HSE06 hybrid DFT predicts that C4H10N4O2 (P-1) has a computed least direct gap of 6.58 eV and a computed band gap with spin-orbit coupling of 6.38 eV. r2SCAN meta-GGA gives Ce3PuO8 (#65) a computed least direct gap of 0.98 eV and a computed band gap with spin-orbit coupling of 0.70 eV. HSE06 hybrid DFT predicts that (H3O)2MgZr2(SO4)6·2H2O (P1) has a computed least direct gap of 4.27 eV and a computed band gap with spin-orbit coupling of 4.25 eV. HSE06 hybrid DFT gives KLi2SrH5 (#123) a computed least direct gap of 2.91 eV and a computed band gap with spin-orbit coupling of 1.67 eV. HSE06 hybrid DFT gives Tl2PbRuF8 (P2/m) a computed least direct gap of 2.57 eV. HSE06 hybrid DFT gives Na3Np2PuSe6 (#12) a computed least direct gap of 1.68 eV. HSE06 hybrid DFT gives CsPr(SO4)2 (#52) (remark: 4f levels left out) a computed least direct gap of 7.32 eV. HSE06 hybrid DFT gives C14H10N4 (P21/c) a computed least direct gap of 5.17 eV and a computed band gap with spin-orbit coupling of 5.12 eV. HSE06 hybrid DFT gives AgMnF4 (#14) a computed least direct gap of 3.04 eV. HSE06 hybrid DFT predicts that C16H18N4S2 (#14) has a computed least direct gap of 3.04 eV and a computed band gap with spin-orbit coupling of 3.03 eV. GW (G0W0@r2SCAN) gives KNaS (Pnma) a computed least direct gap of 4.68 eV, a quasiparticle weight at valence top of 0.77 and a quasiparticle weight at conduction bottom of 0.83. HSE06 hybrid DFT gives C16H12CdN6S4 (#14) a computed least direct gap of 2.10 eV and a computed band gap with spin-orbit coupling of 2.10 eV. HSE06 hybrid DFT gives NaLi2Sc3S6 (#12) a computed least direct gap of 2.80 eV and a computed band gap with spin-orbit coupling of 2.58 eV. HSE06 hybrid DFT gives Ca2MnTaO6 (#11) a computed least direct gap of 2.47 eV and a computed band gap with spin-orbit coupling of 2.45 eV. HSE06 hybrid DFT gives RbBi(SeO4)2 (#147) a computed least direct gap of 4.89 eV, a computed band gap with spin-orbit coupling of 4.29 eV and a computed least direct gap with spin-orbit coupling of 4.36 eV. HSE06 hybrid DFT gives Cu2Sc2Ge4O13 (#11) a computed least direct gap of 4.44 eV.